Calculated properties

According to PBEsol, Fe5GaZn2 (P4/mmm, no. 123) has a ΔHf of -0.05 eV/atom.